With DFT (LDA), we obtain for a neutral Ru-on-Mo antisite (next to 8 Mo) in Mo8Ru (I4/mmm) (27-atom cell) a density of states within about 0.4 eV of the Fermi energy of 0.951 states/eV per atom.
With hybrid DFT (HSE06), we obtain for a neutral Al vacancy (VAl) in ordered In0.2Ga0.6Al0.2N (No. 44) (50-atom supercell) (remark: doubtful) a calculated largest energy gap near the Fermi level of 0.771 eV.
With DFT (r2SCAN), we obtain for TiGa6AlAs8 (P1) (far pair) (remark: doubtful: the reference from which the result counts may be unsound) a pairwise interaction energy ΔE_int (positive = repulsive) of -0.043 eV.
Calculations on SbSnPS6 (R3) with mBJ yield a calculated largest energy gap near the Fermi level of 0.838 eV and a calculated HOMO-LUMO energy gap ΔEHL of 0.838 eV.
With AM05, we obtain for Au substituting for Ga (AuGa) in CaZn2GaSi (No. 119) (on 1 of 5 sublattice sites) (remark: doubtful: it includes the strain energy of another functional's geometry) a substitution energy of -0.20 eV.
With PBEsol+DMFT, we obtain for TiAu12Ag3 (No. 123) a largest long-lived d-shell local moment in the paramagnetic state of 0.814 Bohr magnetons and a largest instantaneous d-electron local moment of 1.781 Bohr magnetons.
With MACE-MPA-0+D3(BJ) (machine-learned potential), we obtain for ordered Cd0.25Hg0.75S0.5Te0.5 (No. 160) (remark: without LO-TO splitting) a maximum zone-center phonon frequency (no LO-TO splitting) of 254 1/cm.
With DFT (r2SCAN), we obtain for the (110) surface of Al2Se3 (Imm2) (14.5 Å film) a calculated smallest valence-to-conduction band gap at the same k-point of 2.642 eV. As measured, bulk Al2Se3 (defect wurtzite, P63mc) has a band gap of 3.1 eV (300 K).
Calculations on a (11-20)-oriented surface of η-Ti3N2 (film 8.9 angstroms in thickness) with DFT (LDA) (remark: doubtful: it includes the strain energy of another functional's geometry) yield a surface energy per unit area of 3.06 J m⁻².
Calculations on a (010)-oriented surface of ZrTe2 (No. 12) (film 5.8 angstroms in thickness) with DFT-PBEsol yield a density of states within about 0.2 eV of the Fermi energy of 0.642 states/eV per atom.
With DFT (r2SCAN), we obtain for neutral Cu on the Ni site (CuNi) in NiCu2Si (No. 119) (32-atom supercell) a mean outward NN displacement Δr around the defect of 0.015 angstrom and a largest host-atom relaxation distance of 0.059 angstrom.
Calculations on a (100)-oriented surface of Pd6ZnSi (No. 139) (film 8.1 angstroms in thickness) with DFT (r2SCAN) yield a surface energy per unit area of 1.43 J m⁻².